Computed values

DFT (r2SCAN) run on monoclinic ZrBrCl (C2/m, no. 12) finished: net moment = 0.0 μB per atom
DFT (r2SCAN) run on cubic Li3N (Pm-3n, no. 223) finished: net moment = 0.0 μB per atom
DFT (r2SCAN) run on orthorhombic Li2CrO4 (Cmcm, no. 63) finished: net moment = 0.0 μB per atom
DFT (r2SCAN) run on tetragonal AcRu2In2B (P4/mmm, no. 123) finished: net moment = 0.0 μB per atom
optB86b-vdW run on ThH2Br2 (Cmcm) finished: net moment = 0.0 μB per atom
DFT (r2SCAN) run on cubic Ti6IrIn (Pm-3, no. 200) finished: net moment = 0.0 μB per atom
DFT (r2SCAN) run on Y3SnN (Pm-3m) finished: net moment = 0.0 μB per atom
r2SCAN+rVV10 run on Sc2Ti2Si2H (I4/mmm) finished: net moment = 0.2 μB per atom
DFT (PBEsol) run on tetragonal SrPd2Ga2 (I4/mmm, no. 139) finished: net moment = 0.0 μB per atom
DFT (r2SCAN) run on orthorhombic LaMo2Ru2Si2 (Cmmm, no. 65) finished: net moment = 0.0 μB per atom
DFT (PBEsol) run on tetragonal Sc3Ru (I-42m, no. 121) finished: net moment = 0.0 μB per atom
rev-vdW-DF2 run on CaMg4Sb2Te2 (R-3m) finished: net moment = 0.0 μB per atom
hybrid DFT (HSE06) run on monoclinic LiMoO3F (P2_1/m, no. 11) finished: net moment = 0.0 μB per atom
r2SCAN+rVV10 run on trigonal Mg3Ga4Se4S5 (P-3m1, no. 164) finished: net moment = 0.0 μB per atom
r2SCAN+rVV10 run on rhombohedral In3AsTe3 (R3m, no. 160) finished: net moment = 0.0 μB per atom
DFT (PBEsol) run on cubic LiPtGaAl (F-43m, no. 216) finished: net moment = 0.0 μB per atom
r2SCAN+rVV10 run on trigonal PbMg2F6 (P-31m, no. 162) finished: net moment = 0.0 μB per atom
DFT (r2SCAN) run on cubic Li2InSb (Fm-3m, no. 225) finished: net moment = 0.0 μB per atom
r2SCAN+D4 run on orthorhombic Al(SeH)Se (Pma2, no. 28) finished: net moment = 0.0 μB per atom
DFT (r2SCAN) run on LBO (LiB3O5) (Pna2_1, no. 33) finished: net moment = 0.0 μB per atom
r2SCAN+rVV10 run on Rh3InPb2 (P-6m2) finished: net moment = 0.0 μB per atom
DFT (PBEsol) run on monoclinic TaO(PO4) (C2/c, no. 15) finished: net moment = 0.0 μB per atom
r2SCAN+rVV10 run on orthorhombic Nd2TcN3 (Immm, no. 71) (remark: 4f moments left out) finished: net moment = 0.0 μB per atom
DFT (r2SCAN) run on cubic Ba2CuH6 (Fm-3m, no. 225) (remark: the magnetic order is undecided) finished: net moment = 0.0 μB per atom